First-principles data

According to HSE06 on r²SCAN geometries, an In atom (with a share of the trapped electrons; neighbours O at 2.11, 2.12, 2.17 and 2.20 Å; nearest metal Zn at 2.60 Å; 2.17 Å from the defect) at an O vacancy holding one H (charge -1; as H on metal; the missing O was bonded to 1 In, 1 Ga and 2 Zn; nearest metals Zn at 1.6 Å, In at 2.0 Å, In at 2.2 Å, Zn at 2.3 Å and Ga at 3.0 Å) in amorphous 4:2:3 indium-gallium-zinc oxide (remark: such values missed their lab check, which had only other elements; a learned potential made the glass; it may ionize in a larger cell; metals trap two of the electrons, and in HSE06 such forms are almost never as stable as charge +1) has a ¹¹⁵In quadrupole coupling C_Q (eQV_zz/h) of -195 MHz and an EFG tensor asymmetry of 0.27. At the harmonic transition-state theory on RPBE//rev-vdW-DF2 level, the surface reaction CH2CHCHC_ads → CHCHCHC_ads + H_ads on CoSi(100), Co/Si termination shows a decadic logarithm of the forward rate coefficient in s⁻¹ at 200 °C of 10.2, a decadic logarithm of the forward rate coefficient in s⁻¹ at 300 °C of 10.7, a decadic logarithm of the forward rate coefficient in s⁻¹ at 400 °C of 11.0 and a log10 k_b (s⁻¹ per site, unit coverages) at 300 °C of 10.9. According to PBEsol ΔSCF on HSE06 geometries, an N atom (bonded to 4 Si at 1.79 to 2.03 Å; 4.6 Å from the defect's centre; 3.0 Å into the amorphous Si3N4 from the interface) at an O vacancy (charge +2; 0.4 Å into the amorphous Si3N4 from the interface) in a stack of layer of SiO2 on top of Si3N4 (remark: atoms' shifts narrowly missed their lab check; one small model of the interface) has a N 1s core-level shift (CLS) referenced to the same atom in the defect-free cell of 1.80 eV, an initial-state contribution to the N 1s core-level shift relative to the same atom without the defect of 2.16 eV and a core-hole screening contribution to the N 1s shift with respect to the same atom in the absence of the defect of -0.36 eV. At the r²SCAN+rVV10 level, the Mo adatom on pseudomorphic 2 ML Rh/Ru(0001) (remark: this method missed its lab check on metal adatoms; the slab's magnetism may be an artefact; the added element's arrangement is assumed) shows an E_ad, free-atom reference (negative for exothermic adsorption) of -4.971 eV. At the LAK on r²SCAN geometries level, an O atom (bonded to 2 In and 1 Ga; 1.85 Å from the defect) at an O vacancy holding two H (charge +2; as one H on metal and a hydroxyl; the missing O was bonded to 2 In and 2 Ga; nearest metals Ga at 1.8 Å, In at 2.0 Å, Ga at 2.4 Å, In at 2.6 Å and In at 3.7 Å) in amorphous phase of InGaZnO4 (270 K/ps quench) (remark: such values missed their lab check; a learned potential made the glass) shows a C_Q (e²qQ/h) of ¹⁷O of 3.32 MHz. At the HSE06+rVV10 on r²SCAN+rVV10 geometries level, single Sn atom on freestanding 1H-MoS2 monolayer with an S divacancy formed by removing the top and bottom S atoms of one column (remark: the same calculation in r2SCAN+rVV10 missed its lab check) shows a binding strength at the deepest site, measured from the isolated atom (positive if bound) of 3.47 eV and an energy relative to an adatom on the pristine sheet at its deepest site of -2.31 eV. At the r²SCAN level, helium in an interstitial position in germanium-I (in the lowest form on its migration path) (remark: this method missed its lab check) shows a principal value of the isotropic elastic dipole tensor, P, for q = 0 (positive = expansive) of 2.1 eV. At the r²SCAN+rVV10 level, the removal of one surface atom as PtH(g) on Pt(111) surface carrying 15.0 adsorbed hydrogen atoms per nm², with no termination before adsorption (0.80 nm² cell) (remark: not checked against measurements; a rebuilt layer, which a real surface needn't reach; an upper bound) shows a minimum removal energy over the sites sampled, any ligands coming from the surface of 6.29 eV. According to r²SCAN, a Ga atom (neighbours O at 1.88, 1.91, 1.95, 1.95 and 2.06 Å; nearest metal Ga at 2.87 Å; 3.17 Å from the defect) at interstitial H (charge 0; as unbonded H; nearest metals Ga at 2.6 Å, Ga at 2.9 Å, Ga at 2.9 Å, Ga at 2.9 Å and Ga at 3.0 Å) in amorphous Ga2O3 (a-Ga2O3) (remark: a learned potential made the glass; the structure isn't a minimum in HSE06; this method's Ga and In couplings were 30 to 70% too small in two measured radicals; the isotropic part lacks core polarization; this form is never the stable one in HSE06) has an a_iso for ⁶⁹Ga of -10.1 MHz, a ⁶⁹Ga hyperfine tensor eigenvalue closest to zero of -9.5 MHz, a ⁶⁹Ga hyperfine coupling A_yy (intermediate-magnitude principal value) of -10.4 MHz and a ⁶⁹Ga HFC tensor principal value of greatest magnitude of -10.5 MHz. According to optB88-vdW//rev-vdW-DF2, the surface reaction SiH2F2_ads → SiH2F_ads + F_ads on single-crystal Mo(321) (remark: not checked against measurements) has an energy of reaction with all species adsorbed separately of -1.07 eV. According to r²SCAN+rVV10, the etch step *NbBr4 + *Br → NbBr5(g) (the Nb is an adatom, and takes Br from the terrace) on Nb(110) with 0.8 Br per nm² on its terrace (1.23 nm² cell) (remark: not checked against measurements) has an energy change of reaction through to fully separated products of 8.61 eV. At the optB88-vdW//rev-vdW-DF2 level, the surface reaction SiHCl2_ads → SiCl2_ads + H_ads on CoSi2(110), Co/Si termination (remark: the same calculation in rev-vdW-DF2 missed its lab check) shows an activation energy from the adsorbed reactant of 0.09 eV.